r2SCAN + spin-orbit coupling predicts that Cu2MgIn2S5 (Cm, No. 8) (remark: The undoped crystal's own electrons and holes change the coefficient by 10 μV/K or more up to 10¹⁹ per cm³ at 600 K and up to 10¹⁹ at 900 K, and the second set's often at heavier doping and lower temperature too. Those values, of which some even have their sign reversed, hang on the gap, and on giving electrons and holes the same relaxation time. r2SCAN usually makes a gap too narrow. HSE06 gives these bands a gap of 1.26 eV) has an intrinsic carrier conc. (T = 300 K) of 3.7e+15 per cm³, an intrinsic carrier conc. (T = 600 K) of 5.5e+17 per cm³ and an intrinsic carrier conc. (T = 900 K) of 3.9e+18 per cm³.

HSE06 + spin-orbit coupling gives Cu2Ga2Se3S (C2, No. 5) an intrinsic carrier conc. (T = 900 K) of 2e+15 per cm³.

r2SCAN + spin-orbit coupling predicts that In2AsP (I-42d, No. 122) (remark: The undoped crystal's own electrons and holes change the coefficient by 10 μV/K or more up to 10¹⁸ per cm³ at 600 K and up to 10¹⁹ at 900 K, and the second set's often at heavier doping and lower temperature too. Those values hang on the gap, and on giving electrons and holes the same relaxation time. r2SCAN usually makes a gap too narrow. HSE06 gives these bands a gap of 0.88 eV) has an intrinsic carrier conc. (T = 300 K) of 4.5e+13 per cm³, an intrinsic carrier conc. (T = 600 K) of 3.3e+16 per cm³ and an intrinsic carrier conc. (T = 900 K) of 4.1e+17 per cm³.

HSE06 + spin-orbit coupling gives Sb4Se3S3 (P21/m) an intrinsic carrier conc. (T = 900 K) of 1.9e+16 per cm³.

HSE06 + spin-orbit coupling gives InSbSe (Cm, No. 8) an intrinsic carrier conc. (T = 900 K) of 5.7e+15 per cm³.

HSE06 + spin-orbit coupling predicts that MgZnSi2As4 (I-4) has an intrinsic carrier conc. (T = 900 K) of 7.9e+14 per cm³.

r2SCAN + spin-orbit coupling gives Ba5PtSe4 (I4/mmm, No. 139) (remark: The undoped crystal's own electrons and holes change the coefficient by 10 μV/K or more up to 10¹⁸ per cm³ at 900 K, and the second set's often at heavier doping and lower temperature too. Those values hang on the gap, and on giving electrons and holes the same relaxation time. r2SCAN usually makes a gap too narrow. HSE06 gives these bands a gap of 1.75 eV) an intrinsic carrier conc. (T = 900 K) of 3.6e+16 per cm³.

r2SCAN + spin-orbit coupling gives LaAgPb (P63mc, No. 186) (remark: The undoped crystal's own electrons and holes change the coefficient by 10 μV/K or more up to 10²⁰ per cm³ at 300 K, up to 10²⁰ at 600 K and up to 10²⁰ at 900 K, and the second set's often at heavier doping and lower temperature too. Those values, of which some even have their sign reversed, hang on the overlap, and on giving electrons and holes the same relaxation time. r2SCAN can close a real gap) an intrinsic carrier conc. (T = 300 K) of 9.8e+19 per cm³, an intrinsic carrier conc. (T = 600 K) of 1.3e+20 per cm³ and an intrinsic carrier conc. (T = 900 K) of 2e+20 per cm³.